Calculated properties

CaPdO3 (P63/mmc), at 12 GPa
functional: LDA
hole eff. mass (directional harmonic avg.): 1.814 m₀

Ba₂NbO₆Sc (No. 38), under biaxial strain of -4.5% in the (010) plane, other dimensions fixed
functional: WC
hole eff. mass (directional harmonic avg.): 0.774 m₀

B6AlPSb6 (Imm2)
functional: GGA-PBEsol
hole eff. mass (directional harmonic avg.): 0.210 m₀

Sc₆SeSn₃Te₁₁ (No. 8)
functional: rev-vdW-DF2
hole eff. mass (directional harmonic avg.): 0.502 m₀

CoPTi (No. 216)
functional: LDA
hole eff. mass (directional harmonic avg.): 1.368 m₀
Hill-averaged shear modulus GH: 116.5 GPa
Young's modulus (Voigt–Reuss–Hill average): 296.1 GPa
second-order elastic constant C11: 355.9 GPa
second-order elastic constant C12: 144.2 GPa

Al₆AsSb₅ (No. 25)
functional: GGA-PBEsol
hole eff. mass (directional harmonic avg.): 0.287 m₀
Hill-averaged shear modulus GH: 30.17 GPa
Young's modulus (Voigt–Reuss–Hill average): 76.76 GPa
isotropic Poisson ratio (VRH): 0.272
calculated Vickers hardness (empirical relation): 4.555 GPa

SrNb2Se6 (P-31m)
functional: MN12-L
hole eff. mass (directional harmonic avg.): 0.487 m₀
median optical transition energy: 2.345 eV

Ga₂N₅Sc₂Y (No. 160)
functional: r²SCAN
hole eff. mass (directional harmonic avg.): 0.554 m₀

Cd₂HfO₆Ti (No. 146), under uniaxial strain of +1.5% in the [0001] direction
functional: GGA-PBEsol
remark: doubtful
hole eff. mass (directional harmonic avg.): 1.263 m₀

ilmenite-type O₃TiZn (No. 148), +1% [0001] uniaxial strain, lateral dimensions fixed
functional: GGA-PBEsol
hole eff. mass (directional harmonic avg.): 1.399 m₀
strain energy: 0.644 meV/atom
applied uniaxial stress (σ > 0 for tension): 2.566 GPa

InGeO3 (P-31m)
functional: mTASK
hole eff. mass (directional harmonic avg.): 0.828 m₀

AlO₆ScZn₃ (No. 160)
functional: LDA
hole eff. mass (directional harmonic avg.): 1.080 m₀

HgPbSe₃Sn (No. 11)
functional: mBJ
hole eff. mass (directional harmonic avg.): 0.526 m₀

C2H8ClNOGe (P-1), at 3 GPa
functional: rev-vdW-DF2
hole eff. mass (directional harmonic avg.): 2.471 m₀

KRbSZn (No. 216)
functional: AM05+U
hole eff. mass (directional harmonic avg.): 0.706 m₀
Hill-averaged shear modulus GH: 8.27 GPa
Young's modulus (Voigt–Reuss–Hill average): 21.27 GPa
second-order elastic constant C11: 26.01 GPa
second-order elastic constant C12: 11.89 GPa

CNNa (No. 160)
functional: GGA-PBEsol
remark: doubtful
hole eff. mass (directional harmonic avg.): 5.608 m₀

SnBi4S7 (Cm), -1.5% uniaxial strain along [100]
functional: WC
hole eff. mass (directional harmonic avg.): 0.471 m₀

Ba2LaTaO6 (R-3), -1.5% biaxial strain in the (11-20) plane, other dimensions held
functional: GGA-PBEsol
remark: doubtful: the cells may differ in a second way, such as a distortion that only some of them made, so their differences needn't come from the stated change
hole eff. mass (directional harmonic avg.): 1.377 m₀
strain energy: 6.652 meV/atom
average in-plane stress (σxx + σyy)/2 (tensile > 0): -4.302 GPa

Sr2Al2O5 (P4/mmm)
functional: GGA-PBEsol
remark: doubtful
hole eff. mass (directional harmonic avg.): 0.946 m₀

pyrite-type O₂Sn (No. 205), [110]–[001] shear strain: +2.25%
functional: HSE06
remark: doubtful
hole eff. mass (directional harmonic avg.): 1.842 m₀

NbO₆Pb₂Sc (No. 123)
functional: GGA-PBEsol
remark: doubtful
hole eff. mass (directional harmonic avg.): 0.453 m₀

Pb7STe6 (C2/m), +0.5% biaxial strain in the (001) plane
functional: r²SCAN
remark: doubtful
hole eff. mass (directional harmonic avg.): 0.144 m₀

AlB₅N₄P₂ (No. 146)
functional: TASK
hole eff. mass (directional harmonic avg.): 0.650 m₀

O₇TaY₃ (No. 63)
functional: r²SCAN
hole eff. mass (directional harmonic avg.): 1.733 m₀

Mg5BeNiS8 (Immm)
functional: GGA-PBEsol
remark: doubtful: the gap is so narrow that the bands may be inverted
hole eff. mass (directional harmonic avg.): 0.753 m₀

NOSb (No. 24), under uniaxial strain of -3% in the [001] direction
functional: MS2
hole eff. mass (directional harmonic avg.): 3.803 m₀

powellite (CaMoO₄), [110]–[001] shear strain: +4.5%
functional: GGA-PBEsol
remark: doubtful
hole eff. mass (directional harmonic avg.): 2.100 m₀

MgPb₃S₃Se (No. 160)
functional: TASK
hole eff. mass (directional harmonic avg.): 0.232 m₀
median optical transition energy: 4.449 eV

MgGeAs2 (I-42d), at 0.5 GPa
functional: GGA-PBEsol
hole eff. mass (directional harmonic avg.): 0.139 m₀

LiH4PCO3 (P21/c), +2.4% uniaxial strain along [010]
functional: LDA
remark: doubtful
hole eff. mass (directional harmonic avg.): 3.760 m₀

C₄MgN₈Sn₃ (No. 166)
functional: LDA
hole eff. mass (directional harmonic avg.): 0.476 m₀

AsB₂P (No. 160), (10-10) plane strained biaxially by -1.2%
functional: WC
hole eff. mass (directional harmonic avg.): 0.256 m₀